DFT results

Task: estimate the HSE result for CdZn2S3 (Imm2).
Answer: calculated smallest direct gap 2.727 eV

Q: What does r²SCAN give for Ta9V3Nb2 (P1)?
A: The mean distance from V to its 8 nearest neighbours is 2.784 Å.

Task: estimate the MACE-MPA-0 (machine-learned potential) result for BaSrCuAsO (Pm).
Answer: formation energy -1.46 eV per atom

Q: What does r²SCAN give for the (11-20) surface of delafossite CuAlO2 (R-3m) (7.1 Å film)?
A: The electron affinity is 2.76 eV.

Task: estimate the mTASK result for the point defect Mo_Mg in zinc-blende magnesium selenide (F-43m) (substitution level 1/27).
Answer: net spin moment of the cell 4.007 μB and largest spin moment on one atom 3.329 μB

Task: estimate the DFT-LDA result for the point defect Co_Fe in LiSr2Fe2N3 (C2/c) (substitution level 1/8).
Answer: net spin moment of the cell 1.065 μB and largest spin moment on one atom 2.114 μB

Task: estimate the vdW-DF result for a vanadium-for-Sc substitution (site 1 of 2) in Y3ScO6 (R-3) (substitution level 1/4) (remark: doubtful: it includes the strain energy of another functional's geometry).
Answer: substitution energy 3.31 eV

Task: estimate the r2SCAN+rVV10 result for Bi3Se3O (P6_3/m) (remark: doubtful).
Answer: density of states within about 0.4 eV of the Fermi level 0.290 states/eV per atom

Task: estimate the GGA-PBEsol result for CoCu7 (P4/mmm).
Answer: density of states within about 0.4 eV of the Fermi level 0.728 states/eV per atom, spin polarisation near the Fermi level -53.58 % and largest spin moment on one atom 1.220 μB

Q: What does rSCAN give for the point defect Zr_Sc⁰ (site 3 of 4) in Sc9ZrAl2 (P4/mmm) (24-atom supercell, elemental reference states) (remark: doubtful: it includes the strain energy of another functional's geometry)?
A: The formation energy is 0.03 eV.

Task: estimate the r²SCAN result for the (001) surface plane of CsF2 (I4/mmm) (17.8 Å thick layer).
Answer: density of states within about 0.2 eV of the Fermi level 0.497 states/eV per atom

Task: estimate the HSE result for the point defect Nb_W in WMoSe2Te2 (P-3m1) (substitution level 1/6).
Answer: calculated widest gap near the Fermi level 0.575 eV and calculated gap between filled and empty levels 0.000 eV

Task: estimate the BEEF-vdW result for the (10-10) surface plane of Y3NiIn2Ga3 (P-62m) (18.4 Å thick layer) (remark: doubtful: it includes the strain energy of another functional's geometry).
Answer: surface energy 0.87 J/m²

Q: What does HISS give for the point defect Va_V⁰ (site 1 of 3) in TiV3O8 (Pm) (supercell size: 24 atoms)?
A: The calculated gap between filled and empty levels is 2.346 eV, the net spin moment of the cell is 1 μB and the largest spin moment on one atom is 0.539 μB.

Q: What does r²SCAN give for Co7CuAg2 (Amm2)?
A: The net magnetic moment is 1.29 μB per atom.

Q: What does r2SCAN+rVV10 give for a neutral S vacancy (site 4 of 5) in KCr3S5 (C2/m) (36-atom cell) (remark: not the ground state)?
A: The net spin moment of the cell is 38 μB and the largest spin moment on one atom is 3.356 μB.

Q: What does GGA-PBEsol give for the point defect Cu_Ag (next to 6 Ag and 6 Pt) in Pt2Ag3 (R-3m) (substitution level 1/21)?
A: The substitution energy is -0.01 eV.

Q: What does r²SCAN give for HfZr4C4 (I4/m)?
A: The lattice constant a is 7.447 Å and the lattice constant c is 4.695 Å.

Q: What does r²SCAN give for a neutral Sr vacancy (16-fold site) in Sr3Pd7Al2 (C2/m) (36-atom cell, from the pure elements) (remark: doubtful)?
A: The formation energy is 1.78 eV.

Q: What does DFT-LDA give for a two-dimensional (2D) nanosheet of YInSe3 (R3m) (2 layers thick) (remark: doubtful)?
A: The work function is 3.97 eV.

Q: What does r²SCAN give for the point defect V_S⁰ (next to 1 La, 2 Na and 3 Sr) in NaSr2LaS4 (P2/m) (32-atom supercell, elemental reference states)?
A: The formation energy is 4.88 eV.

Q: What does DFT-LDA give for the (010) surface plane of InAl3P3As (Cm) (6.0 Å thick layer)?
A: The electron affinity is 5.10 eV.

Task: estimate the r²SCAN result for the (100) surface plane of Ca2Pd3 (P4/mbm) (7.0 Å thick layer).
Answer: work function 3.02 eV

Task: estimate the r²SCAN result for the point defect Sb_S⁰ (next to 2 Sb and 1 Y) in K2YSbS4 (P2/m) (32-atom supercell, elemental reference states).
Answer: formation energy 2.99 eV